At the ωB97M-V//ωB97X-D3(BJ) level, gaseous NiF(iPr-amd) (name: (N,N'-diisopropylacetamidinato)fluoronickel) (remark: the singlet is spin-contaminated, so the true gap may differ much) shows a singlet energy relative to the triplet (without ZPE) of 0.39 eV. According to ωB97M-V//ωB97X-D3(BJ), gaseous Ru(CO)2(tBu-dad) (name: dicarbonyl(1,4-di-tert-butyl-1,4-diazabutadiene)ruthenium) (remark: the singlet is spin-contaminated, so the true gap is probably about twice this; a ground state's spin is unsure) has a singlet energy relative to the triplet (without ZPE) of 0.01 eV.